Computed values

Compound; Symmetry; System; Theory; Remark; Result
Si-terminated NiSi2(111) with an adlayer of CH3C; -; simulation cell of 1.15 nm² in the surface plane; rev-vdW-DF2; lies above a mixture of thinner and denser layers in rev-vdW-DF2; "WF at 1.7 per nm² 4.44 eV; average net Bader charge on each adsorbate at 1.7 nm^-2 -1.38 e; WF at 2.6 per nm² 4.30 eV; average net Bader charge on each adsorbate at 2.6 nm^-2 -1.39 e"
free-standing β-Ga2O3 (010) slab (C2/m phase) with 3 cation layers; -; indexing cell: 12.2 × 3.0 × 5.8 Å, adsorbates: none; r²SCAN+rVV10; "not checked against measurements; the film left that phase as it relaxed, and what it became depends on the search"; interlayer separation Δz between cation planes 1 and 2 (plane 1 at the surface, two-face average) 1.540 Å
Ni5Al3; Cmmm; Cl on Al's site, the 2b Al site, with the a axis shorter than b; PBEsol + defect scattering theory; not checked against measurements; orientationally averaged specific residual resistivity (dilute limit) 31.6 μΩ cm per at.%
IGZO; P2/m, no. 10; zinc antisite on the indium site, Ga and Zn ordered in rows, charge +1, spin 1, on the In site with 6 O at a mean 2.19 Å, about Cs symmetry, nucleus: Zn with 4 O at 1.95 to 2.06 Å, 2.06 Å from the atom with the most spin, mean of 2 alike; DD-PBE0 on HSE06 geometries; -; "zinc-67 nuclear quadrupole coupling constant (NQCC) 19.4 MHz; integrated spin magnetization in the atom's Voronoi volume 0.028 electrons"
germanium; Fd-3m, no. 227; under [210] uniaxial tensile stress; DFT (r2SCAN); this method missed its lab check; "ideal tensile strength (ITS, first local maximum in true stress) 13.9 GPa; ideal strength to Young's modulus ratio 0.115"
wurtzite gallium(III) nitride; P6_3mc, no. 186; hydrogen in an interstitial position, M_tot = 1 μ_B at q = 0, M_tot = 0 μ_B at q = -1; HISS; "one charge is never the lowest (negative U); such values missed their lab check"; emission linewidth at 0 K for hole capture by the -1 charge state 0.48 eV
Al(CH3)3F adsorbed on the Ru(0001) surface; -; -; r²SCAN+rVV10//rev-vdW-DF2; "the same calculation in rev-vdW-DF2 missed its lab check; a bond is so stretched that an adsorbate may be little more than its pieces; a pose with a barely broken bond is lower; some starts fell apart, so it may be short-lived"; E_form using solid Al and CH4, HF and H2 gases as references -2.11 eV
isolated neutral Kr–Pd atom pair; -; different orbitals for different spins, lowest state found; scalar-relativistic r²SCAN; -; "S² expectation value at an internuclear distance of 0.7 Å 0.17; S² expectation value at an internuclear distance of 0.8 Å 0.00; S² expectation value at an internuclear distance of 0.9 Å 0.00; S² expectation value at an internuclear distance of 1 Å 0.00; S² expectation value at an internuclear distance of 1.1 Å 0.00; S² expectation value at an internuclear distance of 1.2 Å 0.00"
α-cristobalite SiO2(101) with 4.9 × 10¹⁴ F atoms per cm²; -; ligand transfer F* + Zn(CH3)2 → CH3* + ZnF(CH3), which hands CH3 to a top Si atom (originally bonded to 3 O and 1 F), lateral cell area of 1.63 nm²; RPBE//r²SCAN+rVV10; r2SCAN+rVV10 missed its lab check on barriers; "activation energy E_a, referenced to the adsorbed state 1.49 eV; transition state energy with respect to the separated reactants 1.77 eV; E_a,rev (from the adsorbed products) 1.43 eV; effective activation energy E_a,eff (largest uphill climb from any state to a later one, desorption included) 1.77 eV"
Cu(111) (clean surface); -; "O atom (in CO; bonded to C) of reacted W(CO)6 (split into C5O5W (on Cu) and CO (on Cu)), 1.14 nm⁻² coverage"; r²SCAN on r²SCAN+rVV10 geometries; other products may be lower; "ground-state QTAIM charge of O -1.07 e; Bader charge of O with the core hole (hole charge included) -0.73 e; screening electrons gained by the adsorbate with the core hole (Bader count, which overstates charge transfer) 1.02"
surface reaction SiF4* → SiF3* + F* on the Si-terminated PtSi(011) surface (axes b < a < c); -; -; rev-vdW-DF2; -; "F–Si distance in the transition state, breaking bond 1.74 Å; modulus of the imaginary harmonic frequency of the transition structure on a rigid slab 58 1/cm; Bader charge on the adsorbate in the transition state (net) -0.44 e; ZPVE correction to the forward barrier height -0.04 eV"
Cl⁻ + SiCl(C2H4)⁺ (rearranged) ion-pair channel of gas-phase SiCl2(C2H4) under electron impact; -; -; B2GP-PLYP-D3(BJ)//ωB97X-D3(BJ); not checked against measurements; thermochemical threshold at 0 K 8.13 eV
In1 Pd5 Se1; P4/mmm, no. 123; r2SCAN-relaxed structure; HSE06 + Boltzmann transport with a constant relaxation time; the same calculation in r2SCAN missed its lab check on Hall coefficients for a constant mean free path; "295 K ordinary Hall coeff. (low field, B along a, − for electrons, + for holes) -4.81 ×10⁻¹⁰ m³/C; initial slope dρ_H/dB of the ordinary Hall resistivity at 295 K for B ∥ c (negative if electron-like) -0.833 ×10⁻¹⁰ m³/C; ordinary R_H at 295 K (low-field limit, directional average, negative if electron-like) -3.48 ×10⁻¹⁰ m³/C"
vacuum-separated ZrO2 (111) slab containing 5 cation layers and constructed from the monoclinic structure (space group P21/c); -; pristine surfaces, ε_biaxial = +1.5%; r²SCAN+rVV10; not checked against measurements; "in-plane σ_bulk parallel to the 7.44 Å cell edge at the same strain (σ > 0 in tension) 5.31 GPa; σ_yy of the identically strained bulk (in-plane y ⊥ 7.44 Å lattice vector, tensile > 0) 3.48 GPa; magnitude of the in-plane shear component of the bulk stress tensor at the same strain (x along the 7.44 Å cell vector) 0.69 GPa; surface stress component parallel to the 7.44 Å lattice vector (positive = tensile) 3.99 N/m; surface stress perpendicular to the 7.44 Å cell edge (tensile positive) 2.07 N/m; shear surface stress along the 7.44 Å cell edge (absolute value) 0.99 N/m"
hydrolytic cleavage in water of the germanium–hydrogen bond of germanium modeled as a GeH(GeH3)2–H cluster; -; direct mechanism in pure water, no adduct, 3 extra explicit H2O; PBE0-D3(BJ)/SMD//B3LYP-D4; this method missed its lab check; "Gibbs energy change ΔG for forming the prereaction complex from the separated reactants at 25 °C 20.3 kJ mol⁻¹; relative Gibbs free energy of the TS for Ge–O formation, Ge–H cleavage and 4 H transfers at 25 °C (separated reactants = 0) 177.6 kJ mol⁻¹; G_rel of the product complex (25 °C, reference: infinitely separated reactants) 25.1 kJ mol⁻¹"
the reaction SiN(C(CH3)(NCH3))(CH3)* → Me-amd* + Si* on Ni(111); -; Me-amd: N,N'-dimethylacetamidinate; RPBE//rev-vdW-DF2; not checked against measurements; reaction energy with each species adsorbed separately 0.61 eV